First-principles data

crystal & space group & method & result & measured \\
\hline
Hf3WAl2C2 & P3m1 & DFT-PBE & heat of formation -0.63 eV atom⁻¹ & - \\
AlK$_{2}$NaP$_{2}$ & Ibam, no. 72 & DFT-PBE & crystal density 2.042 g/cm^3; mean nearest-neighbor separation 2.799 Å; a-axis lattice constant 6.660 Å; lattice parameter b 14.70 Å; cell parameter along the c axis 6.316 Å; average distance between P and its 2 nearest neighbours 2.454 Å & AlK2NaP2 (phase not stated): density 2.1 g/cm³ (orthorhombic, X-ray density) \\